SiH₄* → SiH₃* + H* on Rh(111) with 2.5 Me-amd per nm², 1.57 nm² cell, Me-amd: N,N'-dimethylacetamidinate / harmonic transition-state theory on rev-vdW-DF2 (remark: this method missed its lab check on clean surfaces' barriers; a bond is so stretched that an adsorbate may be little more than its pieces; the path may rise further; only an estimate, as no saddle converged) / log10 of the backward rate constant in s⁻¹ (300 °C, per site at unit coverages) -11.3
N₂H₄* + I* → NH₂NH* + HI* on Mo(110) (5.3 I/nm² precoverage), surface cell area 1.12 nm² / harmonic transition-state theory on RPBE//rev-vdW-DF2 (remark: the barrier may be too high, as the path starts above the reactants' lowest state) / log10 of the backward rate constant in s⁻¹ (300 °C, per site at unit coverages) 8.5
SiHCl₃* → SiHCl₂* + Cl* on Ni/Si-terminated NiSi(111) with 1.7 preadsorbed CH₂CHCH₂ per nm², surface cell area 1.16 nm² / harmonic transition-state theory on RPBE//rev-vdW-DF2 (remark: the saddle is mainly another motion than the bond's breaking) / log10 of the backward rate constant in s⁻¹ (300 °C, per site at unit coverages) -4.7
reaction Ir(EtCp)(chd)* + O* → Ir(cyclo[CH2CHCHCHCHCH])(EtCp)* + OH* on Ir(100), chd: 1,3-cyclohexadiene / harmonic transition-state theory on r²SCAN+rVV10//rev-vdW-DF2 (remark: the same calculation in rev-vdW-DF2 missed its lab check on barriers; an adsorbate's ring lies on the surface, and has nearly left its metal; a lower path, on which other bonds change too, may exist) / log10 of the backward rate constant in s⁻¹ (300 °C, per site at unit coverages) -35.8
reaction Co(tmeda)Cl2* → Co(CH3N(CH3)CH2CHN(CH3)CH3)Cl2* + H* on Co(0001), tmeda: tetramethylethylenediamine / harmonic transition-state theory on r²SCAN+rVV10//rev-vdW-DF2 (remark: the same calculation in rev-vdW-DF2 missed its lab check on barriers; its magnetic state may differ from rev-vdW-DF2's; the barrier may be far too high, as the path may not begin at the reactant's lowest pose; it probably has a faster way to split; further bonds break past the saddle) / log10 of the backward rate constant in s⁻¹ (300 °C, per site at unit coverages) -7.9 / log10 of the reaction probability per collision from the gas (300 °C) -6.4
SiH₃(ads) → SiH₂(ads) + H(ads) on Si-terminated IrSi(011), axes b < a < c, at an Si precoverage of 15.3 nm⁻², surface cell area 1.57 nm² / harmonic transition-state theory on r²SCAN+rVV10//rev-vdW-DF2 (remark: the same calculation in rev-vdW-DF2 missed its lab check on clean surfaces' barriers; the surface itself rearranges; the layer is metastable) / log10 of the backward rate constant in s⁻¹ (300 °C, per site at unit coverages) -0.3
the reaction AlH(CH3)2* → Al(CH3)2* + H* on Al/Ir-terminated IrAl(110) precovered with 9.8 F per nm², 1.02 nm² cell / harmonic transition-state theory on rev-vdW-DF2 (remark: this method missed its lab check on clean surfaces' barriers; the surface itself rearranges; an adsorbed state may be short-lived; the layer has a lower arrangement that the search missed; the saddle has no imaginary mode on a rigid slab; the layer rearranges into a higher form than its reference, and a lower one may exist; the search may have missed a lower arrangement of the layer; may include a further rebuilding of the surface) / log10 of the backward rate constant in s⁻¹ (300 °C, per site at unit coverages) 9.1
the reaction Ru(cyclo[CH2CHCHCHCHCH])* → Ru* + cyclo[CH2CHCHCHCHCH]* on Al/Ru-terminated RuAl(110) / harmonic transition-state theory on optB88-vdW//rev-vdW-DF2 (remark: the same calculation in rev-vdW-DF2 missed its lab check on barriers; DFT didn't follow the whole path; further bonds break past the saddle) / log10 of the backward rate constant in s⁻¹ (300 °C, per site at unit coverages) 6.0
the reaction TiI2* → TiI* + I* on Si/Ti-terminated Ti5Si3(0001) / harmonic transition-state theory on r²SCAN+rVV10//rev-vdW-DF2 (remark: the same calculation in rev-vdW-DF2 missed its lab check on barriers; run without spin, with rev-vdW-DF2's change with spin added; the program warned about an electronic state) / log10 of the backward rate constant in s⁻¹ (300 °C, per site at unit coverages) 7.0
reaction CH* → C* + H* on Si-terminated HfSi(210) (axes b < c < a) / harmonic transition-state theory on optB88-vdW//rev-vdW-DF2 (remark: the same calculation in rev-vdW-DF2 missed its lab check on barriers; the surface itself rearranges) / log10 of the backward rate constant in s⁻¹ (300 °C, per site at unit coverages) 4.8
reaction Al(CH3)3* → Al(CH3)2* + CH3* on Al/Ni-terminated NiAl(110) precovered with 3.0 (EtCp) per nm², surface cell area 1.64 nm² / harmonic transition-state theory on optB88-vdW//rev-vdW-DF2 (remark: the same calculation in rev-vdW-DF2 missed its lab check on clean surfaces' barriers; the saddle has no imaginary mode on a rigid slab; the layer rearranges into a higher form than its reference, and a lower one may exist) / log10 of the backward rate constant in s⁻¹ (300 °C, per site at unit coverages) 13.1
NH₃* + Br* ⟶ NH₂* + HBr* on the mixed Sc-Si termination of ScSi(010) with axes c < a < b / harmonic transition-state theory on rev-vdW-DF2 (remark: this method missed its lab check on barriers) / log10 of the backward rate constant in s⁻¹ (300 °C, per site at unit coverages) 7.3
Si₂H₆* dissociation into SiH₃SiH₂* and H* on Si-terminated TaSi₂(101̄2) with 7.9 preadsorbed Br atoms per nm², surface cell area 1.53 nm² / harmonic transition-state theory on RPBE//rev-vdW-DF2 (remark: the surface itself rearranges; an adsorbed state may be short-lived; the layer has a lower arrangement that the search missed; the saddle has no imaginary mode on a rigid slab; the layer rearranges into a higher form than its reference, and a lower one may exist; may include a further rebuilding of the surface; DFT didn't follow the whole path) / log10 of the backward rate constant in s⁻¹ (300 °C, per site at unit coverages) 7.5
Langmuir–Hinshelwood step Si₃H₈* + I* → SiH₃SiH₂SiH₂* + HI* on the Si-terminated (101̄1) plane of hexagonal-phase MoSi₂ / harmonic transition-state theory on r²SCAN+rVV10//rev-vdW-DF2 (remark: the same calculation in rev-vdW-DF2 missed its lab check on barriers; a bond is so stretched that an adsorbate may be little more than its pieces; the surface itself rearranges; the barrier may be too low, as DFT didn't follow the whole path) / log10 of the backward rate constant in s⁻¹ (300 °C, per site at unit coverages) 4.8
reaction RuCp2* → Ru(cyclo[CCHCHCHCH])(Cp)* + H* on Ru(10-11) / harmonic transition-state theory on r²SCAN+rVV10//rev-vdW-DF2 (remark: the same calculation in rev-vdW-DF2 missed its lab check on barriers; an adsorbate's ring lies on the surface, and has nearly left its metal) / log10 of the backward rate constant in s⁻¹ (300 °C, per site at unit coverages) -17.7
AlH(CH₃)₂* dissociation into Al(CH₃)₂* and H* on Al-terminated Al₃Ti(110) with 15.0 preadsorbed F atoms per nm², surface cell area 1.4 nm² / harmonic transition-state theory on rev-vdW-DF2 (remark: this method missed its lab check on clean surfaces' barriers; the surface itself rearranges; the layer has a lower arrangement that the search missed; the saddle has no imaginary mode on a rigid slab; may include a further rebuilding of the surface) / log10 of the backward rate constant in s⁻¹ (300 °C, per site at unit coverages) -1.4
O elimination from adsorbed MoOBr to adsorbed MoBr on Si-terminated Mo₃Si(110) already carrying 8.9 O/nm², surface cell area 1.35 nm² / harmonic transition-state theory on optB88-vdW//rev-vdW-DF2 (remark: the same calculation in rev-vdW-DF2 missed its lab check on clean surfaces' barriers; the surface itself rearranges; the layer rearranges into a lower form than its reference; the layer has a lower arrangement that the search missed; the layer rearranges into a higher form than its reference, and a lower one may exist) / log10 of the backward rate constant in s⁻¹ (300 °C, per site at unit coverages) 3.9
reaction Pt(CH3)3(Cp)* → Pt(CH3)3* + (Cp)* on Pt(111) / harmonic transition-state theory on RPBE//rev-vdW-DF2 (remark: only an estimate, as no saddle converged) / log10 of the backward rate constant in s⁻¹ (300 °C, per site at unit coverages) -9.5 / log10 of the reaction probability per collision from the gas (300 °C) -15.3
reaction AlH2(acac)* → AlH(acac)* + H* on Al-terminated Ni2Al3(10-11), acac: acetylacetonate / harmonic transition-state theory on optB88-vdW//rev-vdW-DF2 (remark: the same calculation in rev-vdW-DF2 missed its lab check on barriers) / log10 of the backward rate constant in s⁻¹ (300 °C, per site at unit coverages) 9.1 / log10 of the reaction probability per collision from the gas (300 °C) 0.0
SiH₃Cl* → SiH₃* + Cl* on Co/Si-terminated CoSi(100) with 4.3 preadsorbed PF₃ per nm², surface cell area 1.17 nm² / harmonic transition-state theory on RPBE//rev-vdW-DF2 / log10 of the backward rate constant in s⁻¹ (300 °C, per site at unit coverages) 3.4 / log10 of the reaction probability per collision from the gas (300 °C, if the layer doesn't block it) -14.7
reaction Al(N(CH3)2)2(Cp)* → Al(N(CH3)2)2* + (Cp)* on Al/Cu-terminated η2-CuAl(001) (axes b < c < a) / harmonic transition-state theory on rev-vdW-DF2 (remark: this method missed its lab check on barriers; the barrier may be too low, as DFT didn't follow the whole path) / log10 of the backward rate constant in s⁻¹ (300 °C, per site at unit coverages) 3.0 / log10 of the reaction probability per collision from the gas (300 °C) 0.0
the reaction Hf(NH2)CpCl2* → Hf(NH2)CpCl* + Cl* on Hf/N-terminated HfN(100) / harmonic transition-state theory on rev-vdW-DF2 (remark: this method missed its lab check on barriers; a lower minimum than the products' lies just after the saddle) / log10 of the backward rate constant in s⁻¹ (300 °C, per site at unit coverages) 9.8
surface Co(CO)₂ splitting into Co(CO) and CO, all adsorbed, on Al/Co-terminated CoAl(110) precovered with 6.6 CO per nm², surface cell area 0.91 nm² / harmonic transition-state theory on rev-vdW-DF2 (remark: this method missed its lab check on clean surfaces' barriers) / log10 of the backward rate constant in s⁻¹ (300 °C, per site at unit coverages) 6.4
cleavage of Si₂H₆* to 2 SiH₃* on Si-terminated C54-TiSi₂(111) at 1.7 C₆H₆ nm⁻² precoverage, surface cell area 1.82 nm² / harmonic transition-state theory on rev-vdW-DF2 (remark: this method missed its lab check on clean surfaces' barriers; the saddle is mainly another motion than the bond's breaking; further bonds break past the saddle) / log10 of the backward rate constant in s⁻¹ (300 °C, per site at unit coverages) 9.3 / log10 of the reaction probability per collision from the gas (300 °C, if the layer doesn't block it) 0.0